DFT results

Calculations on CdLiPO4 [I-4, No. 82] with G0W0+BSE yield an E_b^exc of the direct-exciton ground state of 1.266 eV, a lowest optically allowed excitonic transition energy of 5.712 eV and a 589 nm refractive index with excitonic contributions included of 1.648.

Calculations on Sr2TeBr2 [R-3m, No. 166] (+1.5% strain applied along the [0001] axis) with HSE06+BSE yield an E_b^exc of the direct-exciton ground state of 0.457 eV, a lowest optically allowed excitonic transition energy of 3.477 eV and a 589 nm refractive index with excitonic contributions included of 2.202.

With HSE06+BSE, we obtain for GaKSe2 [C2/c, No. 15] ((001) biaxial strain, ε = +2.4%) an E_b^exc of the direct-exciton ground state of 0.839 eV and a 589 nm refractive index with excitonic contributions included of 2.404.

With G0W0+BSE, we obtain for KAsF4 [C2] (+1.5% biaxial strain in the (001) plane, other dimensions held) an E_b^exc of the direct-exciton ground state of 2.306 eV, a lowest optically allowed excitonic transition energy of 6.291 eV and a 589 nm refractive index with excitonic contributions included of 1.493.

With HSE06+BSE, we obtain for 2H-YCuO2 [P63/mmc] an E_b^exc of the direct-exciton ground state of 1.008 eV, a lowest optically allowed excitonic transition energy of 3.498 eV, a threshold energy for strong absorption (10 per micrometer) of 3.284 eV, a 589 nm reflectivity of 15.93 % and a real refractive index (589 nm) of 2.328.

With HSE06+BSE, we obtain for orthorhombic SiS2 an E_b^exc of the direct-exciton ground state of 0.979 eV and a 589 nm refractive index with excitonic contributions included of 2.227.

Calculations on CsRbH4N2 [Pm] with HSE06+BSE yield an E_b^exc of the direct-exciton ground state of 0.917 eV and a lowest optically allowed excitonic transition energy of 2.491 eV.

With HSE06+BSE, we obtain for SiSSe [Ima2, No. 46] (ε_biax = +2% in the (010) plane, all other strains zero) an E_b^exc of the direct-exciton ground state of 1.170 eV and a 589 nm refractive index with excitonic contributions included of 2.220.

With HSE06+BSE, we obtain for K3LuNb2O8 [P-3m1] (remark: doubtful) an E_b^exc of the direct-exciton ground state of 1.959 eV, a lowest optically allowed excitonic transition energy of 4.127 eV and a 589 nm refractive index with excitonic contributions included of 1.853.

Calculations on TiCaF6 [Fm-3m, No. 225] with HSE06+BSE yield an E_b^exc of the direct-exciton ground state of 3.801 eV, a lowest optically allowed excitonic transition energy of 4.510 eV and a 589 nm refractive index with excitonic contributions included of 1.561.

With HSE06+BSE, we obtain for AlLuBr6 [C2, No. 5] (remark: doubtful) an E_b^exc of the direct-exciton ground state of 0.925 eV, a lowest optically allowed excitonic transition energy of 4.035 eV and a 589 nm refractive index with excitonic contributions included of 2.056.

Experimentally, Li2O (antifluorite (C1), Fm-3m) has a refractive index of 1.644 (at 589 nm). With HSE06+BSE, we obtain for anticotunnite Li2O an E_b^exc of the direct-exciton ground state of 1.309 eV, a lowest optically allowed excitonic transition energy of 6.214 eV and a 589 nm refractive index with excitonic contributions included of 1.815.

With G0W0+BSE, we obtain for Cs3TlF4 [R3m] (+1% biaxial strain in the (0001) plane) an E_b^exc of the direct-exciton ground state of 1.635 eV, a lowest optically allowed excitonic transition energy of 5.685 eV and a 589 nm refractive index with excitonic contributions included of 1.658.

With HSE06+BSE, we obtain for HfLa2SrO6 [R3, No. 146] (remark: doubtful) an E_b^exc of the direct-exciton ground state of 0.828 eV, a lowest optically allowed excitonic transition energy of 5.314 eV and a 589 nm refractive index with excitonic contributions included of 2.102.

With HSE06+BSE, we obtain for K2CsAsO4 [I-42m, No. 121] (under 2.5 GPa) an E_b^exc of the direct-exciton ground state of 1.152 eV and a 589 nm refractive index with excitonic contributions included of 1.746.

With HSE06+BSE, we obtain for KAuI2 [P63/mmc] an E_b^exc of the direct-exciton ground state of 1.439 eV and a 589 nm refractive index with excitonic contributions included of 1.947.